First-principles data

L12 PtNi3 (space group Pm-3m), Si substituting for Ni, 1 in 24 by r2SCAN meta-GGA → density of states within about 0.4 eV of the Fermi level 1.091 states/eV per atom, spin polarisation near the Fermi level -69.98 %, largest spin moment on one atom 0.920 μB
MgTe₄Y₂ (space group C2/m, no. 12), (110)-oriented surface, 12.2 Å thick film by HSE06 hybrid DFT → electron affinity 3.66 eV
GaNiV (space group P6₃/mmc, no. 194), (101̄0)-oriented surface, 10.7 Å thick film by r2SCAN+SOC → work function 5.12 eV
PdPtAs4 (space group P21/c), (001) surface, 6.0 Å film by optB88-vdW → electron affinity 4.96 eV
Al₃CuFe₃Mn (space group Imm2, no. 44) by r2SCAN meta-GGA (remark: doubtful: it relaxed to a cell whose proportions differ from the given one's by over 8%) → calculated band gap 0.00 eV
Al₃Sr₂Zn (space group Cm, no. 8), substitutional lanthanum on the strontium site (La_Sr) (site 2 of 2), substitution level 1/8 by DFT (PBEsol) → density of states within about 0.4 eV of the Fermi level 0.414 states/eV per atom
Bi₂In₂Pd₄SbSn (space group Cm, no. 8) by r2SCAN+SOC → density of states within about 0.4 eV of the Fermi level 0.382 states/eV per atom
ordered ScSBr₀.₅I₀.₅ (space group Pmm2, no. 25) by HSE06+D3 → lattice constant a 3.830 Å, lattice constant b 5.074 Å, lattice constant c 8.744 Å, density 3.526 g/cm³, mean distance to the nearest neighbour 2.627 Å, mean spacing of the layers 8.744 Å
InPd₃ (space group Pm3̄m, no. 221), (311)-oriented surface, 7.2 Å thick film by vdW-DF-C09 → work function 4.58 eV
Pt (space group Fm3̄m, no. 225), substitutional magnesium (Mg_Pt), substitution level 1/27 by DFT (PBEsol) → substitution energy -2.45 eV
AgSbS2 (space group P-1), Cd substituting for Ag (2-fold site), 1 in 8 by WC (remark: doubtful: it includes the strain energy of another functional's geometry) → substitution energy 0.08 eV
ordered PbS₀.₇₅Se₀.₂₅ (space group P2₁/m, no. 11) by PET-OMat-S (machine-learned potential) → formation energy -0.55 eV per atom
AgPt (space group Pmmn, no. 59) by HSEsol+SOC → density of states within about 0.2 eV of the Fermi level 0.348 states/eV per atom, mean Fermi velocity 8.463 10⁵ m/s
IrLaSb (space group P6̄2m, no. 189), (101̄0)-oriented surface, 19.4 Å thick film by optB88-vdW (remark: doubtful: it includes the strain energy of another functional's geometry) → surface energy 1.10 J/m²
AgBiCr2O8 (space group I-4) by DD-r2SCANH → calculated widest gap near the Fermi level 2.625 eV, calculated gap between filled and empty levels 2.625 eV
In2SiS3 (space group P-1), sheet, 3 layers by DFT-LDA (remark: doubtful: the k-points may have missed a band edge, or a crossing of bands) → electron effective mass 0.65 electron masses
PtCu2Al2 (space group P3m1) by MACE-MPA-0 (machine-learned potential) → formation energy -0.48 eV per atom
CuO₈W₂Y (space group P2/c, no. 13), substitutional nickel on the copper site (Ni_Cu), substitution level 1/4 by r2SCAN+rVV10 → substitution energy 0.24 eV
AlPd₆Sn₂ (space group P6̄2m, no. 189) by SevenNet-0 (machine-learned potential) (remark: doubtful: it relaxed to a cell whose proportions differ from the given one's by over 8%) → volume 16.5 Å³ per atom
AsBa₂GaO (space group P1̄, no. 2), neutral native gallium interstitial (Gaᵢ), 30-site supercell, all Δμ = 0 relative to the elemental phases by PBEsol+D3(BJ) (remark: doubtful: it includes the strain energy of another functional's geometry) → formation energy 0.95 eV
Pd9CuSn2 (space group P4/mmm), In substituting for Pd (site 1 of 4), 1 in 18 by DFT (PBEsol) → density of states within about 0.4 eV of the Fermi level 0.668 states/eV per atom
Pb8S3SeTe4 (space group R-3m) by AM05 → calculated widest gap near the Fermi level 0.578 eV, calculated gap between filled and empty levels 0.578 eV
ordered CsAu₂As₀.₅P₀.₅ (space group Amm2, no. 38) by TPSS → volume 33.8 Å³ per atom
Hg2Zn2S3Te (space group P3m1), (11-20) surface, 4.0 Å film by r2SCAN+D4 (remark: doubtful: it includes the strain energy of another functional's geometry) → surface energy 0.21 J/m²
ordered Ga₀.₅Al₀.₅Se₀.₅S₀.₅ (space group P3̄m1, no. 164), two-dimensional (2D) nanosheet, layer count 1 by HISS → calculated smallest direct gap 4.009 eV
Br₂Cl₄Rb₂Zr (space group C2/m, no. 12), (010)-oriented surface, 14.5 Å thick film by optPBE-vdW (remark: doubtful: it includes the strain energy of another functional's geometry) → surface energy 0.19 J/m²
AlGa₂Pt₃Zr₃ (space group Amm2, no. 38) by PET-OMAD-S (machine-learned potential) → volume 17.3 Å³ per atom
HgSTe₂Zn₂ (space group P3m1, no. 156), neutral tellurium vacancy (V_Te) (next to 3 Hg and 1 Zn), 24-site supercell, all Δμ = 0 relative to the elemental phases by DFT (PBEsol) → formation energy 0.92 eV
Co₃NiRu₂ (space group P3m1, no. 156), (112̄0)-oriented surface, 3.9 Å thick film by r2SCAN meta-GGA (remark: doubtful: it includes the strain energy of another functional's geometry) → surface energy 2.67 J/m²
Hf3ZrRh2 (space group P4/mmm), (110) surface, 6.9 Å film by PET-OMAD-S (machine-learned potential) → surface energy 1.63 J/m²
SnSb3Te6, Se substituting for Te (site 3 of 6) in a sheet, 1 in 12 by DFT (PBEsol) → work function 4.81 eV
AuSb₄Sn₅ (space group I4/mmm, no. 139), (100)-oriented surface, 4.2 Å thick film by optB88-vdW (remark: doubtful) → density of states within about 0.2 eV of the Fermi level 0.506 states/eV per atom